[DFT-LDA] HgZn8 in I4/mmm: V/N = 15 Å3/atom
[DFT (PBEsol)] AlIn2P2As in P-3m1: compression modulus = 86 GPa
[HSE06 hybrid DFT] MgPtPdSi in Pmmm: electronic DOS in a window of about ±0.2 eV centered on the Fermi energy = 0.319 states/eV per atom, avg. Fermi velocity vF = 8.715 10⁵ m/s
[DFT (PBEsol)] Mg4S5O3 in R3: compression modulus = 80 GPa
[mBEEF] GaZr6Sb in Pm-3, fixed Ta6GaSb cell: electronic DOS in a window of about ±0.2 eV centered on the Fermi energy = 1.143 states/eV per atom
[HSE06 hybrid DFT] GaYN2 in P-4m2, under uniaxial strain of -0.5% in the [100] direction: calculated band gap = 1.6 eV
[r2SCAN meta-GGA] GaAl3La6Ge2 in C2: electronic DOS in a window of about ±0.4 eV centered on the Fermi energy = 0.830 states/eV per atom, highest Γ-point phonon frequency of the simulation cell = 269.7 1/cm, energy of mixing ΔE_mix (reference states: La2AlGa and La2AlGe, both in space group Amm2) = -2.708 meV per atom
[DFT-LDA] AlLaCN2O2 in P3m1: effective mass of electrons = 1.21 m₀